r²SCAN run on rutile SnO₂, interstitial molybdenum diffusion, charge state +3, unpaired electrons: 3 (remark: At the lowest form or the saddle a carrier is only weakly bound, and spreads over much of the supercell; If the spin changes on the way, to 1 unpaired electrons, the barrier in r2SCAN could be as low as 1.38 eV; If the spin changes on the way, to 1 unpaired electrons, the barrier in HSE06 could be as low as 1.51 eV; this method missed its lab check) finished: migration energy Em parallel to [1 0 0] = 1.60 eV
r2SCAN on a learned potential's paths run on perovskite YScO₃, oxygen vacancy (V_O) diffusion, ion charge: -2, path: the easiest finished: diffusion energy barrier = 0.57 eV
CCSD(T) embedded in RPA+ run on ZnTe, F migration by the interstitial mechanism, zinc-blende, charge -1 (remark: this method missed its lab check) finished: migration barrier in all three dimensions = 0.96 eV
r2SCAN on a learned potential's paths run on Sc₃MgIn (space group Cmcm), interstitial scandium diffusion, path: the easiest finished: diffusion energy barrier = 0.00 eV
CCSD(T) embedded in RPA+ run on SiC, Zr migration by the interstitial mechanism, 3C, charge +4 (remark: In r2SCAN a form with the displaced host atom further from the guest, or the host further rearranged, lies up to 0.5 eV below the lowest compact form; this method missed its lab check) finished: migration barrier in all three dimensions = 2.64 eV
HSE run on tetragonal SnO, interstitial chlorine diffusion, charge state +1 (remark: this method missed its lab check) finished: activation energy for migration in the (0 0 1) plane = 1.21 eV
RPA+ on r2SCAN's orbitals run on β-Si₃N₄, interstitial argon diffusion, charge state 0 (remark: this method missed its lab check) finished: migration energy Em parallel to [0 0 1] = 0.04 eV
HSE06 on a learned potential's paths run on calciotantite (CaTa₄O₁₁), calcium vacancy (V_Ca) diffusion, ion charge: 2, path: the easiest finished: diffusion energy barrier = 1.90 eV
r2SCAN on a learned potential's paths run on La₃Si₂ (space group P4/mbm), interstitial lanthanum diffusion, path: the easiest finished: diffusion energy barrier = 0.14 eV
r²SCAN run on zinc-blende AlAs, interstitial nickel diffusion, charge state 0 finished: migration barrier in all three dimensions = 0.56 eV
r²SCAN run on orthorhombic NiSi (space group Pnma), migration of the Sn_Ni–V_Ni pair finished: E_mig along [0 1 0] = 2.48 eV, energy at the top of the highest solute-atom jump = 2.24 eV, activation barrier for migration along the (0 0 1) plane (upper bound) = 2.82 eV, upper bound for the barrier height of long-range 3-D migration = 2.91 eV
RPA+ on r2SCAN's orbitals run on hexagonal BN, interstitial bromine diffusion, charge state -1 (remark: this method missed its lab check) finished: activation energy for migration in the (0 0 1) plane = 0.18 eV
r²SCAN run on diamond-cubic Si, interstitial antimony diffusion, charge state +1 (remark: In r2SCAN a form with the displaced host atom further from the guest, or the host further rearranged, lies up to 0.3 eV below the lowest compact form) finished: migration barrier in all three dimensions = 1.03 eV
HSE run on Al2O3, O migration by the vacancy mechanism, corundum, charge +2 (remark: not checked against measurements) finished: migration barrier for the third-shortest hop (2.73 Å) = 1.97 eV
r2SCAN on a learned potential's paths run on MAB phase Mn₂AlB₂, boron vacancy (V_B) diffusion, path: the easiest finished: diffusion energy barrier = 0.79 eV
HSE run on CdTe, Pd migration by the interstitial mechanism, zinc-blende, charge 0 (remark: this method missed its lab check) finished: migration barrier in all three dimensions = 0.34 eV
HSE run on garnet Y₃Al₅O₁₂ (space group Ia3̄d), interstitial zirconium diffusion, charge state +4 (remark: In r2SCAN a form with the displaced host atom further from the guest, or the host further rearranged, lies up to 0.2 eV below the lowest compact form) finished: energy barrier for three-dimensional migration = 2.02 eV
r2SCAN on a learned potential's paths run on RuIr₃O₈ (space group Immm), oxygen vacancy (V_O) diffusion, path: the easiest finished: diffusion energy barrier = 3.19 eV
HSE run on ordered crystalline InGaZnO₄ (space group P2/m), interstitial sulfur diffusion, charge state +2 finished: E_mig along [0 1 0] = 1.52 eV
HSE06 on a learned potential's paths run on Ba₂CuO₃ (space group Immm), barium vacancy (V_Ba) diffusion, ion charge: 2, path: the easiest finished: diffusion energy barrier = 1.38 eV
r²SCAN run on zinc-blende InP (space group F4̄3m), interstitial nitrogen diffusion, charge state +1, unpaired electrons: 2 (remark: If the spin changes on the way, to 0 unpaired electrons, the barrier in r2SCAN could be as low as 1.08 eV; If the spin changes on the way, to 0 unpaired electrons, the barrier in HSE06 could be as low as 1.18 eV) finished: energy barrier for three-dimensional migration = 1.56 eV
r²SCAN run on Ti (space group P63/mmc), V migration by the vacancy mechanism, hcp, on Ti's site, paired with a vacancy of Ti (remark: The search reached its limit of time before it had tried every likely hop, so a lower path is likelier than usual) finished: energy barrier for three-dimensional migration = 0.50 eV, energy at the top of the highest solute-atom jump = 0.50 eV, diffusion activation energy Q = 2.75 eV, E_form(vacancy) = 2.34 eV, binding energy between a solute atom and a vacancy (positive if favourable) = 0.09 eV; vs observed: Ti (β, Im-3m): activation energy of diffusion 135 kJ/mol (for V)
RPA+ on HSE06's orbitals run on zinc-blende ZnS, interstitial chlorine diffusion, charge state +1 (remark: In earlier runs, with structures that HSE06 relaxed itself, its barrier was 0.89 eV, so r2SCAN's may not suit this or the later methods; this method missed its lab check) finished: migration barrier in all three dimensions = 0.76 eV
HSE run on GeO2, Ni migration by the interstitial mechanism, α-quartz, charge +2, unpaired electrons: 2 (remark: this method missed its lab check) finished: migration energy Em parallel to [0 0 1] = 0.13 eV
r²SCAN run on zinc-blende BAs, interstitial hafnium diffusion, charge state +2 (remark: this method missed its lab check) finished: migration barrier in all three dimensions = 2.40 eV
HSE run on orthorhombic Si₂N₂O, interstitial potassium diffusion, charge state +1 (remark: this method missed its lab check) finished: migration energy Em parallel to [0 0 1] = 0.90 eV
RPA+ on HSE06's orbitals run on zinc-blende ZnSe, interstitial argon diffusion, charge state 0 (remark: this method missed its lab check) finished: migration barrier in all three dimensions = 0.59 eV
RPA+ on HSE06's orbitals run on ordered zinc-blende SiGe, interstitial calcium diffusion, charge state +2 finished: migration barrier in all three dimensions = 1.58 eV
r²SCAN run on Ir (space group Fm-3m), Cr migration by the vacancy mechanism, fcc, on Ir's site, paired with a vacancy of Ir finished: energy barrier for three-dimensional migration = 2.49 eV, energy at the top of the highest solute-atom jump = 1.58 eV, diffusion activation energy Q = 4.25 eV, E_form(vacancy) = 1.58 eV, binding energy between a solute atom and a vacancy (positive if favourable) = -0.18 eV
RPA+ on HSE06's orbitals run on rhombohedral LiTaO₃, interstitial hydrogen diffusion, charge state +1 (remark: this method missed its lab check) finished: migration energy Em parallel to [1 1̄ 1̄] = 0.55 eV
r²SCAN run on monoclinic ZrO₂ (space group P2₁/c), interstitial cobalt diffusion, charge state +3, unpaired electrons: 2 (remark: If the spin changes on the way, to 4 unpaired electrons, the barrier in r2SCAN could be as low as 2.93 eV) finished: (1 0 0) in-plane migration barrier = 3.10 eV, upper bound for the barrier height of long-range 3-D migration = 3.21 eV
HSE06 on a learned potential's paths run on orthorhombic perovskite CaZrO₃, oxygen vacancy (V_O) diffusion, ion charge: -2, path: the easiest finished: diffusion energy barrier = 0.52 eV